Simulation summary

With r²SCAN, we obtain for Sc8AsSe4S3 (R-3m, No. 166) a scandium 3d density of states at the Fermi energy per eV per scandium atom of 0.88, an arsenic 4s density of states at the Fermi energy per eV per arsenic atom of 0.005, an arsenic 4p density of states at the Fermi energy per eV per arsenic atom of 0.062, a selenium 4p density of states at the Fermi energy per eV per selenium atom of 0.078 and a sulfur 3p density of states at the Fermi energy per eV per sulfur atom of 0.038.
With r2SCAN+U, we obtain for ScMnBa2O6 (Fm-3m, No. 225) a zz component of the Ba electric-field-gradient tensor in its principal axis system of 0.00 ×10²¹ V/m², a zz component of the Mn electric-field-gradient tensor in its principal axis system of 0.00 ×10²¹ V/m², a zz component of the Sc electric-field-gradient tensor in its principal axis system of 0.00 ×10²¹ V/m², a zz component of the O electric-field-gradient tensor in its principal axis system of 4.46 ×10²¹ V/m², an EFG asymmetry (O) of 0.00 and a modulus of the oxygen nuclear quadrupole coupling e²Qq/h of 2.76 MHz.